Calculated properties

Ca2OTe (space group I-42d) by LDA => E_f -2.38 eV/atom
V4Pt (space group R-3m) by HSE06 (remark: doubtful: it includes the strain energy of another functional's geometry) => E_f -0.36 eV/atom
Cr4AlInB4 (space group C2/m) by PBEsol => E_f -0.32 eV/atom
Pt4Ag (space group I4/m) by HSE06 => E_f 0.01 eV/atom
Zr2As2S (space group I4/mmm) by PET-MAD-S 1.6 (machine-learned potential) => E_f -1.02 eV/atom
Ca3BSbO3 (space group P6_3/mmc) by MACE-MPA-0+D3(BJ) (machine-learned potential) => E_f -2.50 eV/atom
CsKRbIrH6 (space group F-43m) by r2SCAN+D3(BJ)-ATM => E_f -0.46 eV/atom
Co4Al3Ge (space group P4/mmm) by PBEsol => E_f -0.50 eV/atom
HfTaPt10 (space group C2/m) by HSE06 => E_f -0.76 eV/atom
Pt4CuAgGa2 (space group Cmmm) by r2SCAN+D3(BJ)-ATM => E_f -0.42 eV/atom
WMoN (space group Imma) by r2SCAN => E_f -0.24 eV/atom
Cu6SnSb (space group Fm-3m) by TPSS => E_f 0.04 eV/atom
SrCa4CdTe6 (space group C2/m) by HSE06 => E_f -1.60 eV/atom
FeAu3 (space group I4/mmm) by r2SCAN => E_f 0.08 eV/atom
BaP2 (space group I4_1/amd) by PET-MAD-S 1.6 (machine-learned potential) => E_f -0.87 eV/atom
ordered Ta0.5Nb0.5Mo (space group Fm-3m) by r2SCAN => E_f -0.16 eV/atom